Compound	System	Method	Remark	¹⁷O quadrupolar coupling constant C_Q [MHz]
amorphous InGaZnO4 (cooled at 3 K/ps)	O atom (bonded to 2 In and 2 Ga; to 1 In and 2 Ga without the defect; 3.20 Å from the defect) at an O vacancy (charge +2; the missing O was bonded to 1 In, 1 Ga and 1 Zn; nearest metals Ga at 2.2 Å, In at 2.3 Å, Zn at 2.3 Å, Zn at 2.7 Å and Zn at 3.2 Å)	HSE06 on r2SCAN geometries	such values missed their lab check; a learned potential made the glass; the sign means little, as η is near 1	2.84